Computed values

Compound & Space group & System & Method & Walk-off of the best phase-matched direction at 1064 nm [degrees] & Birefringence at 1064 nm & Shortest phase-matched harmonic [nm] \\
\hline
PbBeF4 & I-42m & wavelength: 1064 & crystal optics for second-harmonic generation (r2SCAN+rVV10's bands, shifted to HSE06's gap) & 1.6 & 0.046 & 349 \\
Pb2PF9 & P321, #150 & wavelength: 1064 & crystal optics for second-harmonic generation (r2SCAN+rVV10's bands, shifted to HSE06's gap) & 0.6 & 0.021 & 469 \\
PbIO3F & Pm, #6 & wavelength: 1064 & crystal optics for second-harmonic generation (r2SCAN's bands, shifted to HSE06's gap) & 6.9 & 0.216 & 264 \\
rubidium silver thorium fluoride (RbAgThF6) & P-6, #174 & wavelength: 1064 & crystal optics for second-harmonic generation (r2SCAN's bands, shifted to HSE06's gap) & 0.8 & 0.023 & 368 \\